First-principles data

According to HSE06, ordered TlAlSe1.5S0.5 [No. 6] (remark: doubtful) has an index of refraction at 193 nm of 2.124.

At the HSE06 level, HfGeO4 [No. 65] ((100) plane strained biaxially by -3.6%) (remark: doubtful: two programs disagree under PBEsol) shows an index of refraction at 193 nm of 2.254.

Measurements on FeWO4 (P2/c) find a refractive index of 2.4 (ferberite, at 671 nm). According to r2SCAN, ferberite (FeWO4) has an index of refraction at 193 nm of 1.785.

At the PBEsol level, CsNaPo [No. 129] shows an index of refraction at 193 nm of 1.001, an extinction coefficient at 193 nm of 1.316 and a n_avg (long-wavelength limit, mean over directions) of 2.248.

According to PBEsol, CaRhO [No. 131] (using the CaRhN cell parameters) has an index of refraction at 193 nm of 1.751 and an extinction coefficient at 193 nm of 1.084.

According to PBEsol, AuAgCu6In4 [No. 156] (remark: doubtful: two programs disagree under PBEsol) has an index of refraction at 193 nm of 1.022.

At the r2SCAN level, Sr2HgGe [No. 225] (remark: doubtful: two programs disagree under PBEsol) shows an index of refraction at 193 nm of 0.899.

At the MN12-SX level, Sr3GeO [No. 62] (at 6 GPa) shows an index of refraction at 193 nm of 1.347 and an extinction coefficient at 193 nm of 1.368.

According to TM, ZrRuSi [No. 189] has an index of refraction at 193 nm of 1.953 and an extinction coefficient at 193 nm of 1.831.

According to r2SCAN, Mg6Rh2Pt [P-3m1] (remark: doubtful: two programs disagree under PBEsol) has an index of refraction at 193 nm of 0.977.

At the r2SCAN level, Mg2Y3 [No. 123] (at 4.5 GPa) (remark: doubtful) shows an index of refraction at 193 nm of 1.260.

At the r2SCAN level, LaBiS [No. 129] shows an index of refraction at 193 nm of 1.919 and an extinction coefficient at 193 nm of 2.175.

At the PBEsol level, Mg4TaAg5 [P4/mmm] (remark: doubtful: two programs disagree under PBEsol) shows an index of refraction at 193 nm of 0.998.

At the HSE06 level, ordered Ga0.8Al0.2P [No. 119] (remark: doubtful) shows an index of refraction at 193 nm of 2.092.

According to PBEsol, CuAg [Pmma] (remark: doubtful: two programs disagree under PBEsol) has an index of refraction at 193 nm of 1.066.

At the PBEsol level, ordered Ba0.5Sr0.5O2 [No. 12] shows an index of refraction at 193 nm of 2.281, an extinction coefficient at 193 nm of 0.534 and a n_avg (long-wavelength limit, mean over directions) of 1.900.

At the PBEsol level, IrRuO3 [Pm-3m] (remark: doubtful) shows an index of refraction at 193 nm of 2.075 and an extinction coefficient at 193 nm of 1.493.

At the r2SCAN level, Pd3Au3In2 [No. 47] (-1.5% [001] uniaxial strain) (remark: doubtful: two programs disagree under PBEsol) shows an index of refraction at 193 nm of 1.458.

At the rSCAN level, Ba2GeS3 [No. 15] (remark: doubtful) shows an index of refraction at 193 nm of 1.853.

At the PBEsol level, LiBiO2 [P63/mmc] shows an index of refraction at 193 nm of 1.947, an extinction coefficient at 193 nm of 1.271, a n_avg (long-wavelength limit, mean over directions) of 2.266 and a birefringence (ne − no) of -0.649.

According to PBEsol, PdAu2Zn2 [No. 166] (remark: doubtful: two programs disagree under PBEsol) has an index of refraction at 193 nm of 1.472.

At the PBEsol level, Ti4TaGe5 [No. 123] (remark: doubtful) shows an index of refraction at 193 nm of 1.526.

According to SCAN, Mo2Cu3 [No. 129] has an index of refraction at 193 nm of 1.154.

At the r2SCAN level, In2AlF6 [No. 12] shows an index of refraction at 193 nm of 1.700 and an extinction coefficient at 193 nm of 1.049.